Computed values

Task: estimate the r²SCAN-L result for Ir substituting for Pb in galena (PbS) in Fm-3m (1 in 16) (remark: doubtful).
Answer: total spin moment ms of the cell 0.998 μ_B

Q: What does r²SCAN+D3(BJ)-ATM give for P substituting for O (3-fold site) in M-type LuTaO4 in C2/c (1 in 16)?
A: The total spin moment ms of the cell is 1 μ_B and the maximum atom-resolved spin moment is 0.433 μ_B.

Q: What does rVV10 give for neutral antisite Se on the Ag sublattice (SeAg) (site 2 of 2) in ZrAg2Rb2Se2Te2 in C2 (periodic cell with 36 atoms) (remark: doubtful)?
A: The total spin moment ms of the cell is 0.475 μ_B and the maximum atom-resolved spin moment is 0.056 μ_B.

Q: What does v2-sregTM give for a neutral Cu interstitial in Zn4SSe3 in P3m1 (32-atom cell) (remark: doubtful: the moment doesn't fit the electron count, so bands are partly filled on this k-mesh)?
A: The total spin moment ms of the cell is 0.660 μ_B and the maximum atom-resolved spin moment is 0.118 μ_B.

Task: estimate the LDA result for substitutional Fe on the Pt site (FePt) in PtBa3O4 in I4/mmm (substituted fraction x = 1/4).
Answer: total spin moment ms of the cell 2 μ_B and maximum atom-resolved spin moment 1.800 μ_B

Task: estimate the r²SCAN result for a neutral Al-site vacancy (VAl) (10-fold site) in Al8Fe4La in I4/mmm (periodic cell with 26 atoms) (remark: doubtful).
Answer: total spin moment ms of the cell 16.96 μ_B

Q: What does r²SCAN give for a neutral In-site vacancy (VIn) (site 2 of 4) in In5CuSe8 in C2 (periodic cell with 28 atoms) (remark: doubtful: the moment doesn't fit the electron count, so bands are partly filled on this k-mesh)?
A: The total spin moment ms of the cell is 1.167 μ_B and the maximum atom-resolved spin moment is 0.166 μ_B.

Q: What does PBEsol give for substitutional Al on the Cd site (AlCd) in NiCdCs2F6 in Fm-3m (substituted fraction x = 1/4) (remark: not the ground state)?
A: The total spin moment ms of the cell is 7 μ_B and the maximum atom-resolved spin moment is 1.639 μ_B.

Q: What does r²SCAN+D4 give for a neutral Br vacancy (4-fold site) in KBr3 in R-3m (32-atom cell)?
A: The total spin moment ms of the cell is 1 μ_B and the maximum atom-resolved spin moment is 0.427 μ_B.

Q: What does PBEsol give for substitutional Er on the Cd site (ErCd) in ilmenite SnCdO3 in R-3 (substituted fraction x = 1/8) (remark: doubtful)?
A: The total spin moment ms of the cell is 2.643 μ_B and the maximum atom-resolved spin moment is 2.646 μ_B.

Q: What does vdW-DF-cx give for substitutional Sn on the P site (SnP) in Fe2BaP2O8 in R-3 (doped with 12.5% tin)?
A: The total spin moment ms of the cell is 33 μ_B and the maximum atom-resolved spin moment is 3.659 μ_B.

Q: What does LDA give for substitutional In on the Ge site (InGe) (site 2 of 2) in Ge2Bi2Te5 in R3m (substituted fraction x = 1/8) (remark: doubtful)?
A: The total spin moment ms of the cell is 0.000 μ_B and the maximum atom-resolved spin moment is 0.000 μ_B.

Task: estimate the optB88-vdW result for substitutional N on the O site (NO) (1-fold site) in CrAgO3F in C2/m (doped with 16.7% nitrogen).
Answer: total spin moment ms of the cell 1 μ_B and maximum atom-resolved spin moment 0.354 μ_B

Task: estimate the PBEsol result for a neutral Cd vacancy in MgCd3Zn2O6 in R3 (24-atom cell).
Answer: total spin moment ms of the cell 1.988 μ_B and maximum atom-resolved spin moment 0.391 μ_B

Task: estimate the r²SCAN+rVV10 result for substitutional Bi on the Pb site (BiPb) in PbB2ZrO6 in R-3 (substituted fraction x = 1/7).
Answer: total spin moment ms of the cell 1 μ_B and maximum atom-resolved spin moment 0.340 μ_B

Q: What does optB86b-vdW give for substitutional Si on the As site (SiAs) in Sr2Cs2PAs in P4mm (doped with 25% silicon)?
A: The total spin moment ms of the cell is 1 μ_B.